Simulation summary

formula & symmetry & system & functional & remark & result & expt. \\
\hline
GeO$_2$ & - & thin (001)-oriented layer, ≈7 Å thick, Ge → Si substitution at the outermost Ge sites & SCAN & - & ionization potential (IP) 7.98 eV & - \\
wurtzite CdSe (10$\bar{1}$0) surface & - & slab thickness = 7.4 Å & HSE06@PBE & - & calculated bandgap energy 2.13 eV & bulk CdSe (wurtzite, P63mc): band gap = 1.75 eV (300 K) \\
monoclinic Ge$_5$SiP$_6$ & #8 & 2D slab, 1 monolayer & PBE+D3 & - & CBM depth below vacuum 4.20 eV & - \\
PdTe2 & P-3m1 & (10-10) surface, 14.0 Å film & optB88-vdW & - & work function φ 4.82 eV & - \\
hexagonal WSTe & #187 & neutral vacancy on the S sublattice (V$_{S}$), relative to the pure elements, supercell of 24 atoms & PBE+D3(BJ) & - & formation energy E$_f$ 4.03 eV & - \\
vacancy-ordered double perovskite SnCs$_2$Cl$_6$ (110) surface & - & slab thickness = 11.0 Å & GGA-PBEsol & - & E$_{surf}$ 0.10 J/m^2 & - \\
3R-MoS$_2$ & - & 2D slab, 4 ML & PBE+D3(BJ) & - & cleaving energy 0.56 J/m^2 & - \\
β-Si$_3$N$_4$ (0001) surface & #176 & slab thickness = 7.3 Å & PBE+D3(BJ) & - & ionization potential (IP) 5.78 eV & - \\
tetragonal tungsten arsenide (WAs) & #109 & - & GGA-PBEsol & doubtful: it includes the strain energy of another functional's geometry & formation energy per atom 0.11 eV per atom & - \\
orthorhombic sodium cobalt chloride (NaCoCl$_3$) & #63 & Ca replacing Na (Ca$_{Na}$), 1 out of 6 & GGA-PBEsol & - & total spin magnetic moment of the cell 17 Bohr magnetons; largest local magnetic moment (spin contribution) 2.388 Bohr magnetons & - \\
orthorhombic titanium selenide (TiSe) & #62 & (001) surface, slab thickness = 6.3 Å & GGA-PBE & - & average nearest-neighbor distance 2.560 angstrom; film thickness (nucleus to nucleus) 5.129 angstrom; minimum nearest-neighbour distance 2.542 angstrom & - \\
trigonal Pt-Pd compound Pt$_2$Pd & #164 & neutral Pt on the Pd site (Pt$_{Pd}$), 27-atom supercell, Pd-rich conditions & GGA-PBE & - & formation energy E$_f$ 0.08 eV & - \\
In3Al2GaP3As3 & Cm & (010) surface, 6.1 Å film & revPBE & - & CBM depth below vacuum 4.53 eV & - \\
monoclinic Ru-Pt-Ni compound Ru$_2$PtNi & #12 & - & GGA-PBEsol & - & D(E) averaged from about 0.2 eV below to about 0.2 eV above E$_F$ 1.524 states/eV per atom; mean Fermi speed 2.893 10⁵ m/s & - \\
tetragonal Y-Sc-Pb compound YScPb (100) surface & #139 & slab thickness = 4.5 Å & GGA-PBE & - & average nearest-neighbor distance 3.061 angstrom; film thickness (nucleus to nucleus) 2.478 angstrom; minimum nearest-neighbour distance 3.013 angstrom & - \\
monoclinic Bi$_2$Sb$_4$Te$_9$ & #12 & - & PET-OMAD-S+D3(BJ) (machine-learned potential) & - & compression modulus 45 GPa & - \\